gaseous CHCl3⁺, doublet, cation of: trichloromethane by ωB97X-D3(BJ) => ∠(Cl–C–H)_max 115 °